First-principles data

crystal & symmetry & method & result \\
\hline
Ta-V-Pt compound TaV$_2$Pt & Ama2 & DFT (r2SCAN) & plasma frequency 2.66 eV; rms Fermi velocity 2.14 ×10⁵ m/s; resistivity times mean free path 16.3 ×10⁻¹⁶ Ω m²; lowest plasma frequency 2.15 eV; highest plasma frequency 2.90 eV; resistivity times mean free path along best axis 14.0 ×10⁻¹⁶ Ω m² \\
Y-Mg-In compound Y$_3$Mg$_2$In$_4$ & C2/m & DFT (r2SCAN) & plasma frequency 3.51 eV; rms Fermi velocity 4.85 ×10⁵ m/s; resistivity times mean free path 20.5 ×10⁻¹⁶ Ω m²; lowest plasma frequency 3.16 eV; highest plasma frequency 3.99 eV; resistivity times mean free path along best axis 16.4 ×10⁻¹⁶ Ω m² \\
strontium palladium silver antimonide (SrPdAgSb$_2$) & P4/nmm & DFT (r2SCAN) & plasma frequency 3.60 eV; rms Fermi velocity 6.18 ×10⁵ m/s; resistivity times mean free path 24.7 ×10⁻¹⁶ Ω m²; lowest plasma frequency 2.59 eV; highest plasma frequency 4.01 eV; resistivity times mean free path along best axis 20.3 ×10⁻¹⁶ Ω m² \\
Sr4Mg3Al5 & P63/mmc & DFT (r2SCAN) & plasma frequency 2.87 eV; rms Fermi velocity 4.38 ×10⁵ m/s; resistivity times mean free path 27.9 ×10⁻¹⁶ Ω m²; lowest plasma frequency 2.16 eV; highest plasma frequency 3.16 eV; resistivity times mean free path along best axis 23.5 ×10⁻¹⁶ Ω m² \\
Mg-Ni-Sn compound Mg$_{14}$NiSn & P$\bar{6}$m2 & DFT (r2SCAN) & plasma frequency 4.45 eV; rms Fermi velocity 7.10 ×10⁵ m/s; resistivity times mean free path 18.5 ×10⁻¹⁶ Ω m²; lowest plasma frequency 4.37 eV; highest plasma frequency 4.62 eV; resistivity times mean free path along best axis 16.8 ×10⁻¹⁶ Ω m² \\
Ni-Ta-Al compound Ni$_2$TaAl & Fm$\bar{3}$m & DFT (r2SCAN) & plasma frequency 4.17 eV; rms Fermi velocity 4.14 ×10⁵ m/s; resistivity times mean free path 12.0 ×10⁻¹⁶ Ω m² \\
strontium scandium titanium oxide (Sr$_2$ScTiO$_6$) & C2/m & DFT (r2SCAN) & plasma frequency 2.00 eV; rms Fermi velocity 2.31 ×10⁵ m/s; resistivity times mean free path 29.5 ×10⁻¹⁶ Ω m²; lowest plasma frequency 1.96 eV; highest plasma frequency 2.03 eV; resistivity times mean free path along best axis 29.3 ×10⁻¹⁶ Ω m² \\
cerium rhodium germanide (CeRhGe) & Pnma & DFT (r2SCAN) & plasma frequency 0.77 eV; rms Fermi velocity 1.19 ×10⁵ m/s; resistivity times mean free path 117 ×10⁻¹⁶ Ω m²; lowest plasma frequency 0.63 eV; highest plasma frequency 0.96 eV; resistivity times mean free path along best axis 92.1 ×10⁻¹⁶ Ω m² \\